Simulation summary

With transition-state theory on r²SCAN+rVV10, we obtain for the reaction O-W(NtBu)2(NMe2)* + H2O → O-W(NtBu)2(OH)* + HNMe2 (co-reactant's ligand exchange; following O-H* + W(NtBu)2(NMe2)2 → O-W(NtBu)2(NMe2)* + HNMe2; the grafted W is bonded to one O and one OH of the surface) on amorphous InGaZnO4 with 6.9 OH per nm² (1.16 nm² cell) (remark: this method missed its lab check on barriers; a higher saddle may lie on the way; one patch of a glass that a learned potential made) a log10 of the rate of crossing the barrier in s⁻¹ (from the gas at 1 Torr, per free site, 200 °C) of -0.1, a log10 of the rate of crossing the barrier in s⁻¹ (from the gas at 1 Torr, per free site, 300 °C) of 0.2, a log10 of the rate of crossing the barrier in s⁻¹ (from the gas at 1 Torr, per free site, 400 °C) of 0.4, a log10 of the rate constant of crossing the barrier in s⁻¹ (from the adsorbed state, 100 °C) of -1.9, a log10 of the rate constant of crossing the barrier in s⁻¹ (from the adsorbed state, 200 °C) of 1.1 and a log10 of the rate constant of crossing the barrier in s⁻¹ (from the adsorbed state, 300 °C) of 3.0.

With transition-state theory on HSE06-D3(BJ)//r²SCAN+rVV10, we obtain for the etch step (*Si)2SiCl2 + HCl(g) → (*Si)SiCl3 + *SiH (HCl breaking the Si-Si back bond; once the site has reacted with 1 Cl2) on Cl-terminated Si(100)-(2×1), one Cl per dimer atom (1.18 nm² surface cell) (remark: r2SCAN+rVV10 missed its lab check on barriers; includes the strain of a crowded layer) a log10 of the rate of crossing the barrier in s⁻¹ (from the gas at 1 Torr, per free site, 25 °C) of -21.4, a log10 of the rate of crossing the barrier in s⁻¹ (from the gas at 1 Torr, per free site, 250 °C) of -11.2, a log10 of the rate of crossing the barrier in s⁻¹ (from the gas at 1 Torr, per free site, 600 °C) of -5.6, a log10 of the rate constant of crossing the barrier in s⁻¹ (from the adsorbed state, 25 °C) of -15.4 and a log10 of the rate constant of crossing the barrier in s⁻¹ (from the adsorbed state, 250 °C) of -4.2.

With transition-state theory on HSE06-D3(BJ)//r²SCAN+rVV10, we obtain for the etch step (*O)3SiF + HF(g) → (*O)2SiF2 + *OH (HF breaking the Si-O back bond) on hydroxylated α-cristobalite SiO₂(101) with 4.9 single silanols per nm² (1.63 nm² surface cell) (remark: r2SCAN+rVV10 missed its lab check on barriers) a log10 of the rate of crossing the barrier in s⁻¹ (from the gas at 1 Torr, per free site, 25 °C) of -13.8, a log10 of the rate of crossing the barrier in s⁻¹ (from the gas at 1 Torr, per free site, 250 °C) of -6.9, a log10 of the rate of crossing the barrier in s⁻¹ (from the gas at 1 Torr, per free site, 600 °C) of -3.1, a log10 of the rate constant of crossing the barrier in s⁻¹ (from the adsorbed state, 25 °C) of -13.7, a log10 of the rate constant of crossing the barrier in s⁻¹ (from the adsorbed state, 250 °C) of -2.6 and a log10 of the rate constant of crossing the barrier in s⁻¹ (from the adsorbed state, 600 °C) of 3.3.

Calculations on the reaction H2O(g) → OH* + H* (dissociative adsorption; OH goes to the Si atom and H to the Ge atom) at the two atoms of one dimer (bare Si and bare Ge) on otherwise H-covered Si(001) with a (2×1) reconstruction (2.36 nm² surface cell) with transition-state theory on rev-vdW-DF2//r²SCAN+rVV10 (remark: r2SCAN+rVV10 missed its lab check on barriers) yield a log10 of the rate of crossing the barrier in s⁻¹ (from the gas at 1 Torr, per free site, 400 °C) of 4.8, a log10 of the rate of crossing the barrier in s⁻¹ (from the gas at 1 Torr, per free site, 600 °C) of 4.2, a log10 of the rate of crossing the barrier in s⁻¹ (from the gas at 1 Torr, per free site, 800 °C) of 3.9, a log10 of the rate of crossing the barrier in s⁻¹ (from the gas at 1 Torr, per free site, 1000 °C) of 3.7, a log10 of the rate constant of crossing the barrier in s⁻¹ (from the adsorbed state, 400 °C) of 10.7 and a log10 of the rate constant of crossing the barrier in s⁻¹ (from the adsorbed state, 600 °C) of 11.1.

With transition-state theory on HSE06-D3(BJ)//r²SCAN+rVV10, we obtain for the ligand transfer Cl* + Hhfac → hfac* + HCl, which hands hfac to a top Hf atom (originally bonded to 4 O and 3 Cl) on Cl-terminated (1̄11) surface of monoclinic HfO₂ with 9.2 Cl atoms per nm² (1.31 nm² surface cell) (remark: r2SCAN+rVV10 missed its lab check on barriers; a lower path may exist; includes the strain of a crowded layer; the saddle may be that of another motion) a log10 of the rate of crossing the barrier in s⁻¹ (from the gas at 1 Torr, per free site, 150 °C) of -10.6, a log10 of the rate of crossing the barrier in s⁻¹ (from the gas at 1 Torr, per free site, 250 °C) of -8.6, a log10 of the rate of crossing the barrier in s⁻¹ (from the gas at 1 Torr, per free site, 350 °C) of -7.2, a log10 of the rate constant of crossing the barrier in s⁻¹ (from the adsorbed state, 150 °C) of -3.5, a log10 of the rate constant of crossing the barrier in s⁻¹ (from the adsorbed state, 250 °C) of -0.4 and a log10 of the rate constant of crossing the barrier in s⁻¹ (from the adsorbed state, 350 °C) of 1.6.

Calculations on the reaction SiH4(g) → SiH3* + H* (dissociative adsorption) at neighbouring atoms of two dimers in one row (bare Ge and bare Ge) on clean Ge(001)-(2×1) (2.56 nm² surface cell) with transition-state theory on rev-vdW-DF2//r²SCAN+rVV10 (remark: r2SCAN+rVV10 missed its lab check on barriers; a lower path may exist) yield a log10 of the rate of crossing the barrier in s⁻¹ (from the gas at 1 Torr, per free site, 300 °C) of -0.2, a log10 of the rate of crossing the barrier in s⁻¹ (from the gas at 1 Torr, per free site, 400 °C) of 0.3, a log10 of the rate of crossing the barrier in s⁻¹ (from the gas at 1 Torr, per free site, 500 °C) of 0.6, a log10 of the rate constant of crossing the barrier in s⁻¹ (from the adsorbed state, 300 °C) of 7.0, a log10 of the rate constant of crossing the barrier in s⁻¹ (from the adsorbed state, 400 °C) of 7.7 and a log10 of the rate constant of crossing the barrier in s⁻¹ (from the adsorbed state, 500 °C) of 8.3.

Calculations on the reaction SiH2Cl2(g) → SiHCl2* + H* (dissociative adsorption) at the two atoms of one dimer (bare Si and bare Si) on clean Si₀.₇₅Ge₀.₂₅(001)-(2×1) strained to Si (−1.0%) (2.36 nm² surface cell) with transition-state theory on RPBE//r²SCAN+rVV10 (remark: r2SCAN+rVV10 missed its lab check on barriers; one random arrangement of the alloy) yield a log10 of the rate of crossing the barrier in s⁻¹ (from the gas at 1 Torr, per free site, 400 °C) of -3.4, a log10 of the rate of crossing the barrier in s⁻¹ (from the gas at 1 Torr, per free site, 600 °C) of -2.2, a log10 of the rate of crossing the barrier in s⁻¹ (from the gas at 1 Torr, per free site, 800 °C) of -1.4 and a log10 of the rate of crossing the barrier in s⁻¹ (from the gas at 1 Torr, per free site, 1000 °C) of -0.9.

With transition-state theory on rev-vdW-DF2//r²SCAN+rVV10, we obtain for the reaction AsH3(g) → AsH2* + H* (dissociative adsorption) at the two atoms of one dimer (bare Si and bare Si) on clean Si(001)-2×1, with one Sb atom in the nearest like top site that isn't bonded to the site (2.36 nm² cell) (remark: r2SCAN+rVV10 missed its lab check on barriers) a log10 of the rate of crossing the barrier in s⁻¹ (from the gas at 1 Torr, per free site, 400 °C) of 4.0, a log10 of the rate of crossing the barrier in s⁻¹ (from the gas at 1 Torr, per free site, 600 °C) of 3.7, a log10 of the rate of crossing the barrier in s⁻¹ (from the gas at 1 Torr, per free site, 800 °C) of 3.5, a log10 of the rate of crossing the barrier in s⁻¹ (from the gas at 1 Torr, per free site, 1000 °C) of 3.5, a log10 of the rate constant of crossing the barrier in s⁻¹ (from the adsorbed state, 400 °C) of 9.2 and a log10 of the rate constant of crossing the barrier in s⁻¹ (from the adsorbed state, 600 °C) of 10.0.